| crystal | space group | case | experimental value | method | remark | result |
|---|---|---|---|---|---|---|
| SbCuTe2 | P21/m | - | - | r2SCAN meta-GGA | - | density ρ 6.053 g/cc; nearest-neighbor distance averaged over all atoms 2.724 angstrom; lattice constant a 7.655 angstrom; lattice constant b 4.253 angstrom; c-axis lattice parameter 8.056 angstrom; conventional-cell β 112.8 deg |
| V3GeO8 | Immm | - | - | DFT (PBEsol) | - | cell volume per atom 9.7 Å^3/atom |
| CaNiF6 | R-3, no. 148 | +1.2% biaxial strain in the (11-20) plane | - | r2SCAN meta-GGA | - | E_onset (α = 10 μm⁻¹) 2.891 eV; optical reflectivity at a wavelength of 589 nm 12.12 %; refractive index at 589 nm 2.068; imaginary part of the refractive index at 589 nm 0.002; refractive index at 193 nm 0.041; imaginary part of the refractive index at 193 nm 0.388 |
| VRhCoPt | Pmmm | - | - | r2SCAN meta-GGA | doubtful: it includes the strain energy of another functional's geometry | formation energy per atom -0.37 eV per atom |
| K2SCl4Br2 | I4/mmm | - | - | SCAN | - | conduction-band effective mass 0.51 mₑ |
| Tl2Se5 | C2/m, no. 12 | - | - | PET-MAD-S 1.6 (machine-learned potential) | - | bulk modulus 24 GPa |
| WSi2 | Pnma, no. 62 | -0.8% biaxial strain in the (001) plane | - | DFT (PBEsol) | - | density of electronic states g(E) within roughly 0.4 eV on either side of the Fermi level 0.106 states/eV per atom; elastic strain energy 2.593 meV per atom; average in-plane stress (tensile positive) -3.746 GPa |
| Cd3HgS2Se2 | R3m, no. 160 | - | - | r2SCAN meta-GGA | - | theoretical direct gap Eg,dir 0.592 eV |
| Ni3PdPt4Pb4 | I4mm, no. 107 | -3% biaxial strain in the (100) plane | - | r2SCAN meta-GGA | - | lattice constant a 5.699 angstrom; c-axis lattice parameter 12.94 angstrom; density ρ 14.99 g/cc; nearest-neighbor distance averaged over all atoms 2.607 angstrom; smallest first-neighbour distance of lead 2.621 angstrom; longest center-to-vertex distance in the Pb coordination polyhedron 3.048 angstrom |
| RhAgCu2 | Pmm2, no. 25 | - | - | SevenNet-0 (machine-learned potential) | - | formation energy per atom 0.15 eV per atom |
| TaW2S4Se2 | P3m1, no. 156 | +2.25% biaxial strain in the (0001) plane, other dimensions held | - | DFT-LDA | - | density of electronic states g(E) within roughly 0.2 eV on either side of the Fermi level 0.286 states/eV per atom |
| La4ZnCdAs8 | I-42m | +1.5% uniaxial strain along [100] | - | r2SCAN meta-GGA | - | c-axis lattice parameter 21.30 angstrom; density ρ 6.358 g/cc; nearest-neighbor distance averaged over all atoms 2.778 angstrom; smallest first-neighbour distance of lanthanum 3.025 angstrom; longest center-to-vertex distance in the La coordination polyhedron 3.462 angstrom; average transverse strain -0.388 % |
| TaMoNiAl | F-43m, no. 216 | - | - | r2SCAN+rVV10 | - | cell volume per atom 14.6 Å^3/atom |
| Sc2ZnGeO5 | P3m1 | - | - | HSE06+BSE | - | optical reflectivity at a wavelength of 589 nm 18.86 %; refractive index at 589 nm 2.535 |
| Ca2Ir4InGe3 | P-4m2, no. 115 | -1.2% uniaxial strain along [001] | - | r2SCAN meta-GGA | - | lattice constant a 4.229 angstrom; c-axis lattice parameter 10.43 angstrom; density ρ 10.53 g/cc; nearest-neighbor distance averaged over all atoms 2.623 angstrom; smallest first-neighbour distance of calcium 3.216 angstrom; longest center-to-vertex distance in the Ca coordination polyhedron 3.429 angstrom |
| ZnHfO3 | R3c, no. 161 | - | - | DFT (PBEsol) | doubtful | elastic stiffness c33 258.6 GPa; Hill-averaged Poisson ratio 0.316; longitudinal acoustic velocity (polycrystalline average) 5.884 km/s |
| Ir7In | Fm-3m | - | - | DFT (PBEsol) | doubtful | density of electronic states g(E) within roughly 0.2 eV on either side of the Fermi level 0.770 states/eV per atom |
| MoIrCo3Ni3 | P-4m2 | - | - | HSE06 hybrid DFT | - | density of electronic states g(E) within roughly 0.2 eV on either side of the Fermi level 0.334 states/eV per atom; spin polarisation in the vicinity of the Fermi level -0.78 %; largest on-site spin moment 2.347 μB |
| AgCu8 | P-31m, no. 162 | +0.5% uniaxial strain along [1-100] | - | r2SCAN meta-GGA | doubtful: the k-mesh, or the interpolation on it, may be too coarse | density of electronic states g(E) within roughly 0.2 eV on either side of the Fermi level 0.251 states/eV per atom |
| C5H4N2O3Se2 | P-1, no. 2 | - | - | r2SCAN+D3(BJ) | - | hole effective mass (harmonic mean over directions) 2.218 mₑ |
| Nb5Pb | Cmmm, no. 65 | +1% biaxial strain in the (010) plane | - | r2SCAN meta-GGA | - | lattice constant a 4.724 angstrom; lattice constant b 13.70 angstrom; c-axis lattice parameter 3.533 angstrom; density ρ 9.755 g/cc; nearest-neighbor distance averaged over all atoms 2.842 angstrom; smallest first-neighbour distance of lead 2.950 angstrom |
| monoclinic WO3 | P21/c, no. 14 | - | band gap = 2.7 eV | HSE06 hybrid DFT | - | theoretical band gap 2.90 eV |
| AgCuBi | I4/mmm | -2.4% uniaxial strain along [100] | - | HSE06 hybrid DFT | - | density of electronic states g(E) within roughly 0.2 eV on either side of the Fermi level 0.339 states/eV per atom |
| Sr2Se3 | P-1, no. 2 | - | - | r2SCAN meta-GGA | - | conduction-band effective mass 0.33 mₑ |